Simulation summary

formula	space group	case	functional	remark	result
ErTeF	No. 129	-	PBEsol+U	-	net moment 0.76 μB per atom
BaWF₆	No. 166	-	GGA-PBEsol	doubtful: it relaxed to a cell whose proportions differ from the given one's by over 8%	elastic constant C44 12.84 GPa; Poisson's ratio (Hill average) 0.362; longitudinal speed of sound in a polycrystal 3.584 km/s; transverse speed of sound in a polycrystal 1.666 km/s; elastic Debye temperature 227.6 K
Zr₃Cu₃SiGe₂	No. 189	-	optPBE-vdW	-	volume 16.4 Å³ per atom
GeSi₅	No. 156	-	Tersoff (force field)	-	volume 20.4 Å³ per atom
Ba₂LiAuAs₂	No. 187	-1% (10-10) biaxial strain	HISS+SOC	-	volume 26.6 Å³ per atom
Y₂HfN₃	No. 164	-	PET-OMat-S (machine-learned potential)	-	volume 13.5 Å³ per atom
MgCd₄S₅	No. 119	-	HSE06	-	calculated smallest direct gap 2.445 eV
K₂Li₄LaAcAs₄	No. 12	-	LDA	doubtful: it includes the strain energy of another functional's geometry	energy of formation -0.93 eV per atom
RuCuGaAl	No. 216	lattice fixed to that of RuPdGaAl	HSE06	-	density of states within about 0.2 eV of the Fermi level 0.348 states/eV per atom; mean Fermi velocity 8.217 10⁵ m/s
WRu₂Pt	No. 123	-	GGA-PBEsol	-	volume 14.2 Å³ per atom
LaCuSi₃	No. 107	-	r²SCAN	-	energy of formation -0.42 eV per atom
SnGe3S4	Pm	on the lattice of SnGe3Se4	r2SCAN+rVV10	without LO-TO splitting	top optical phonon 332 cm⁻¹
TiRuAl	No. 189	-	GGA-PBEsol	-	density of states within about 0.2 eV of the Fermi level 0.910 states/eV per atom; shear modulus (Hill average) 41.02 GPa; Young's modulus (Hill average) 114.2 GPa; elastic constant C11 248.8 GPa; elastic constant C12 186.9 GPa; elastic constant C13 121.3 GPa
GaAlPAs	R3m	-	HSE06	-	calculated smallest direct gap 2.125 eV
Rb₂TlInBr₄	No. 10	-	MACE-MPA-0 (machine-learned potential)	-	bulk modulus 15 GPa
monoclinic HfO₂	-	+2.25% shear, axes [001] and [010]	GGA-PBEsol	-	energy relative to the unstrained cell 1.776 meV/atom; shear stress 2.209 GPa